First-principles data

[HSE06] θ-Al2O3 [C2/m], C on O's site, site 4i at 0.5 0 0.76 (remark: further charges may be stable): ZPL energy for hole capture by the -1 charge state = 3.97 eV, E_rel (h⁺ capture at q = -1) = 1.45 eV, mean phonon energy of the q → q + 1 hole-capture transition with q = -1 = 69 meV, lower-bound estimate of the Huang–Rhys parameter S for hole trapping in charge state -1 = 20.9, ΔE_b (classical, nonradiative hole capture, q = -1) = 1.09 eV, emission maximum assuming radiative hole capture by a center of charge -1 = 2.51 eV
[r2SCAN with HSE06 band edges] monoclinic Li2ZnSnSe4 [#7], V_{Sn}: ZPL position for electron capture by a center of charge +1 = 1.31 eV, structural relaxation energy after a defect of charge +1 captures an electron = 0.65 eV, average vibrational quantum for electron capture by a centre of charge +1 = 20 meV, Huang–Rhys factor (lower bound) for electron capture in the +1 charge state = 32.6, classical electron capture barrier ΔE_b (initial charge +1) = 0.17 eV, PL band maximum ħω_max for radiative capture of a CBM electron in charge state +1 = 0.66 eV
[r2SCAN with HSE06 band edges] tetragonal AlF3 (aluminium trifluoride) [#129], Al_{i}: ZPL energy for hole capture by the +2 charge state = 5.20 eV, E_rel (h⁺ capture at q = +2) = 3.68 eV, emission maximum assuming radiative hole capture by a center of charge +2 = 1.53 eV, luminescence band width at 300 K for capture of a hole by the defect with charge +2 = 1.12 eV
[r2SCAN with HSE06 band edges] trigonal CaAs2O6 [#162], N_{O}: ZPL energy for hole capture by the -1 charge state = 3.14 eV, E_rel (h⁺ capture at q = -1) = 1.24 eV, mean phonon energy of the q → q + 1 hole-capture transition with q = -1 = 66 meV, lower-bound estimate of the Huang–Rhys parameter S for hole trapping in charge state -1 = 18.9, ΔE_b (classical, nonradiative hole capture, q = -1) = 0.73 eV, emission maximum assuming radiative hole capture by a center of charge -1 = 1.90 eV
[r2SCAN+rVV10 with HSE06 band edges] In2TeSe4 [I4/m], In vacancy: ZPL position for electron capture by a center of charge 0 = 1.62 eV, structural relaxation energy after a defect of charge 0 captures an electron = 1.46 eV, average vibrational quantum for electron capture by a centre of charge 0 = 12 meV, Huang–Rhys factor (lower bound) for electron capture in the 0 charge state = 126.6, classical electron capture barrier ΔE_b (initial charge 0) = 0.00 eV
[r2SCAN with HSE06 band edges] 3C-AlN, Pr substitutional on Al: ZPL position for electron capture by a center of charge +1 = 3.52 eV, structural relaxation energy after a defect of charge +1 captures an electron = 0.70 eV, average vibrational quantum for electron capture by a centre of charge +1 = 72 meV, Huang–Rhys factor (lower bound) for electron capture in the +1 charge state = 9.7, classical electron capture barrier ΔE_b (initial charge +1) = 2.83 eV, PL band maximum ħω_max for radiative capture of a CBM electron in charge state +1 = 2.82 eV
[r2SCAN with HSE06 band edges] Ag2ZnSnS4 [I-42m], Sn vacancy (remark: further charges may be stable): ZPL position for electron capture by a center of charge 0 = 0.82 eV, structural relaxation energy after a defect of charge 0 captures an electron = 0.74 eV, average vibrational quantum for electron capture by a centre of charge 0 = 14 meV, classical electron capture barrier ΔE_b (initial charge 0) = 0.00 eV
[r2SCAN with HSE06 band edges] RbNdMo2O8 [Pbcn], Nd on Mo's site: ZPL energy for hole capture by the -1 charge state = 3.06 eV, E_rel (h⁺ capture at q = -1) = 1.44 eV, mean phonon energy of the q → q + 1 hole-capture transition with q = -1 = 68 meV, lower-bound estimate of the Huang–Rhys parameter S for hole trapping in charge state -1 = 21.2, ΔE_b (classical, nonradiative hole capture, q = -1) = 0.46 eV, emission maximum assuming radiative hole capture by a center of charge -1 = 1.63 eV